First-principles data

RPBE on r2SCAN+rVV10 geometries gives a Mo(110)/m-Hf₀.₅Zr₀.₅O₂(001) (P21/c)/Mo(110) capacitor under short-circuit boundary conditions (8 cation planes thick, ordered alloy, clamped to the polar phase's lattice, twofold axis a along the polar phase's long axis, bcc Mo strained to fit the film, abrupt single-domain model) (remark: the same calculation in HSE06 missed its lab check) an electron barrier height averaged over both interfaces of 0.93 eV and a hole injection barrier averaged over the top and bottom electrodes of 3.00 eV.

r2SCAN+rVV10 gives a short-circuited metal-ferroelectric-metal stack of orthorhombic Pca2_1 HfO₂(001) with NiO₂-terminated LaNiO₃(001) on both sides (8 cation planes thick, cubic perovskite LaNiO3 strained to fit the film, abrupt single-domain model, polarization counted from cubic fluorite) (remark: the same calculation in HSE06 missed its lab check; the electrode is strained by up to 6.6%; an electrode reconstructed; a band edge is near the Fermi level in r2SCAN+rVV10, so carriers may spill into the film) an electron Schottky barrier height with polarization pointing away from the interface of 4.92 eV, an electron SBH at the interface on the head side of the polarization vector of 4.55 eV, a p-type Schottky barrier with polarisation pointing away from the interface of 0.03 eV and a hole barrier height for polarization directed toward the interface of 0.40 eV.

r2SCAN+rVV10 predicts that a shorted capacitor of tetragonal (P4mm) PbTiO3 (001) between Co-ended CoAl(001) electrodes (17 cation planes thick, ending in PbO, CsCl-type CoAl strained to fit the film, abrupt single-domain model) (remark: the same calculation in HSE06 missed its lab check; sensitive to spin; carriers spilled into the film in r2SCAN+rVV10, so barriers and fields reflect a pinned band edge, not the interface) has an electron Schottky barrier height with polarization pointing away from the interface of 0.63 eV, an electron SBH at the interface on the head side of the polarization vector of -0.17 eV, a p-type Schottky barrier with polarisation pointing away from the interface of 1.40 eV and a hole barrier height for polarization directed toward the interface of 2.19 eV.

r2SCAN+rVV10 predicts that a shorted MFM stack of TiN(110)/o-Hf₀.₅Zr₀.₅O₂(001) (Pca21)/TiN(110) (8 cation planes thick, ordered alloy, rock-salt TiN strained to fit the film, abrupt single-domain model, polarization counted from cubic fluorite) (remark: the same calculation in HSE06 missed its lab check) has an electron Schottky barrier height with polarization pointing away from the interface of 1.84 eV, an electron SBH at the interface on the head side of the polarization vector of 0.71 eV, a p-type Schottky barrier with polarisation pointing away from the interface of 2.74 eV and a hole barrier height for polarization directed toward the interface of 3.87 eV.

RPBE on r2SCAN+rVV10 geometries gives the Pt(001)/P4mm-BaTiO₃(001)/Pt(001) junction in short circuit (17 cation planes thick, ending in TiO2, at -3% biaxial strain, fcc Pt strained to fit the film, abrupt single-domain model) (remark: the same calculation in HSE06 missed its lab check; a band edge is near the Fermi level in r2SCAN+rVV10, so carriers may spill into the film) an electron Schottky barrier height with polarization pointing away from the interface of 0.53 eV, an electron SBH at the interface on the head side of the polarization vector of -0.09 eV, a p-type Schottky barrier with polarisation pointing away from the interface of 1.44 eV and a hole barrier height for polarization directed toward the interface of 2.05 eV.

PBEsol with a finer k-mesh on r2SCAN+rVV10 geometries predicts that a shorted capacitor of polar (Pca21) HfO2 (001) between Pd(111) electrodes (8 cation planes thick, fcc Pd strained to fit the film, abrupt single-domain model, polarization counted from cubic fluorite) (remark: the same calculation in HSE06 missed its lab check; the electrode is strained by up to 5.3%; an electrode reconstructed) has an electron Schottky barrier height with polarization pointing away from the interface of 2.51 eV, an electron SBH at the interface on the head side of the polarization vector of 2.88 eV, a p-type Schottky barrier with polarisation pointing away from the interface of 1.91 eV and a hole barrier height for polarization directed toward the interface of 1.54 eV.

RPBE on r2SCAN+rVV10 geometries predicts that a short-circuited Ru(0001)/HfO₂(001)/Ru(0001) capacitor with a polar Pca2_1 film (8 cation planes thick, hcp Ru strained to fit the film, abrupt single-domain model, polarization counted from cubic fluorite) (remark: the same calculation in HSE06 missed its lab check; the electrode is strained by up to 6.4%) has an electron Schottky barrier height with polarization pointing away from the interface of 2.31 eV, an electron SBH at the interface on the head side of the polarization vector of 2.51 eV, a p-type Schottky barrier with polarisation pointing away from the interface of 2.29 eV and a hole barrier height for polarization directed toward the interface of 2.09 eV.

RPBE on r2SCAN+rVV10 geometries predicts that a wurtzite-phase Al₀.₆₇Sc₀.₃₃N (0001) layer between two grounded Ta-terminated TaN (111) contacts (8 cation planes thick, ordered alloy with zigzag chains of the rarer cation, rock-salt TaN strained to fit the film, abrupt single-domain model) (remark: the same calculation in HSE06 missed its lab check; the electrode is strained by up to 5.4%; a band edge is near the Fermi level in r2SCAN+rVV10, so carriers may spill into the film) has an electron Schottky barrier height with polarization pointing away from the interface of 0.69 eV, an electron SBH at the interface on the head side of the polarization vector of 0.02 eV, a p-type Schottky barrier with polarisation pointing away from the interface of 2.04 eV and a hole barrier height for polarization directed toward the interface of 2.72 eV.